Simulation summary

According to transition-state theory on HSE06-D3(BJ)//r2SCAN+rVV10 with a CCSD(T) cluster correction, the reaction O-SiMe(OMe)2* + H2O → O-SiMe(OH)(OMe)* + MeOH (co-reactant's ligand exchange; following O-H* + SiMe(OMe)3 → O-SiMe(OMe)2* + MeOH; the grafted Si is bonded to one O of the surface) on α-cristobalite SiO2(101) with 4.9 single silanols per nm² (1.63 nm² cell) (remark: r2SCAN+rVV10 missed its lab check on barriers; a higher saddle may lie on the way) has a log10 of the rate constant of crossing the barrier in s⁻¹ (from the adsorbed state, 300 °C) of -0.5 and a log10 of the rate constant of crossing the barrier in s⁻¹ (from the adsorbed state, 400 °C) of 1.2.